Calculated properties

[r²SCAN] L12-ordered CrPt₃: Drude plasma frequency = 3.91 eV, root mean square (RMS) electron velocity on the Fermi surface = 2.60 ×10⁵ m/s, ρ·λ = 9.76 ×10⁻¹⁶ Ω m²